Simulation summary

Task: estimate the r2SCAN result for CaCu2GaGe in Imm2.
Answer: quadrupole coupling size (Ga) 7.17 MHz, highest NQR line (Ga) 3.96 MHz, field gradient Vzz (Ge) -2.69 ×10²¹ V/m², field gradient's asymmetry (Ge) 0.75, quadrupole coupling size (Ge) 12.7 MHz and highest NQR line (Ge) 2.02 MHz

Q: What does r2SCAN+rVV10 give for CsSrInBr6 in P312?
A: The quadrupole coupling size (Sr) is 17.2 MHz, the highest NQR line (Sr) is 2.87 MHz, the field gradient Vzz (In) is -0.87 ×10²¹ V/m², the field gradient's asymmetry (In) is 0.00, the quadrupole coupling size (In) is 16.2 MHz and the highest NQR line (In) is 2.70 MHz.

Task: estimate the r2SCAN result for CaPdAlGe2 in I-4m2.
Answer: quadrupole coupling size (Pd) 34.4 MHz, highest NQR line (Pd) 10.3 MHz, field gradient Vzz (Al) -0.95 ×10²¹ V/m², field gradient's asymmetry (Al) 0.00, quadrupole coupling size (Al) 3.38 MHz and highest NQR line (Al) 1.01 MHz

Q: What does r2SCAN+rVV10 give for CsHIBr in Pm?
A: The quadrupole coupling size (H) is 0.039 MHz, the highest NQR line (H) is 0.029 MHz, the field gradient Vzz (I) is 30.9 ×10²¹ V/m², the field gradient's asymmetry (I) is 0.04, the quadrupole coupling size (I) is 514 MHz and the highest NQR line (I) is 154 MHz.

Q: What does r2SCAN give for Cr2GaN MAX phase?
A: The quadrupole coupling size (Ga) is 50.2 MHz, the highest NQR line (Ga) is 25.2 MHz, the field gradient Vzz (N) is 0.66 ×10²¹ V/m², the field gradient's asymmetry (N) is 0.14, the quadrupole coupling size (N) is 0.327 MHz and the highest NQR line (N) is 0.257 MHz.

Q: What does r2SCAN give for LaNi3AuGa in P2/m?
A: The quadrupole coupling size (Ga) is 33.7 MHz and the highest NQR line (Ga) is 17.1 MHz.

Task: estimate the r2SCAN result for PrCo2B2C in I4/mmm.
Answer: quadrupole coupling size (B) 1.06 MHz, highest NQR line (B) 0.531 MHz, field gradient Vzz (C) -1.96 ×10²¹ V/m² and field gradient's asymmetry (C) 0.00

Task: estimate the r2SCAN result for AuGaGe in P63mc.
Answer: quadrupole coupling size (Ge) 10.8 MHz and highest NQR line (Ge) 1.80 MHz

Q: What does r2SCAN+U give for Na2CeCo3F12 in R-3m?
A: The quadrupole coupling size (Co) is 67.7 MHz and the highest NQR line (Co) is 13.4 MHz.

Q: What does r2SCAN give for SrCaGa4O8 in Imm2?
A: The quadrupole coupling size (Ca) is 3.73 MHz, the highest NQR line (Ca) is 0.744 MHz, the field gradient Vzz (Ga) is -2.46 ×10²¹ V/m², the field gradient's asymmetry (Ga) is 0.71, the quadrupole coupling size (Ga) is 10.2 MHz and the highest NQR line (Ga) is 5.51 MHz.

Q: What does r2SCAN give for BaAlGe in P-6m2?
A: The quadrupole coupling size (Al) is 0.369 MHz, the highest NQR line (Al) is 0.111 MHz, the field gradient Vzz (Ge) is -0.82 ×10²¹ V/m², the field gradient's asymmetry (Ge) is 0.00, the quadrupole coupling size (Ge) is 3.89 MHz and the highest NQR line (Ge) is 0.648 MHz.

Task: estimate the r2SCAN+rVV10 result for BaSr2SnCl8 in Pmmm.
Answer: quadrupole coupling size (Sr) 2.44 MHz, highest NQR line (Sr) 0.404 MHz, field gradient Vzz (Sn) 1.38 ×10²¹ V/m² and field gradient's asymmetry (Sn) 0.37